{"compound": "surface reaction CH2NH_ads → CHNH_ads + H_ads on single-crystal Ru(10-11)", "method": "optB88-vdW//rev-vdW-DF2", "remark": "the same calculation in rev-vdW-DF2 missed its lab check", "forward activation barrier from the adsorbed reactant [eV]": 0.14, "saddle-point energy with respect to the gaseous reactant [eV]": -2.16}